At the r²SCAN+rVV10 level, the reaction O-Ta(NtBu)(NMe2)2* + H2O → O-Ta(NtBu)(NMe2)(OH)* + HNMe2 (co-reactant's ligand exchange; following O-H* + Ta(NtBu)(NMe2)3 → O-Ta(NtBu)(NMe2)2* + HNMe2; the grafted Ta is bonded to one O of the surface) on α-cristobalite SiO2(101) surface with 4.9 single silanol groups/nm² (periodic cell with a 1.63 nm² cross section) shows a post-reaction bond distance R(Ta-O) of the newly formed bond of 1.95 Å and a post-reaction bond distance R(H-O) of the newly formed bond of 0.98 Å.

At the r²SCAN+rVV10 level, the reaction O-H* + Ta(NMe2)5 → O-Ta(NMe2)4* + HNMe2 (first ligand exchange) on hydroxylated wurtzite ZnO(0001) with 5.6 bridging OH/nm² (1.08 nm² slab cell) (remark: the polar slab has an unscreened field) shows a Ta-O internuclear distance across the new bond in the optimized product structure of 2.06 Å.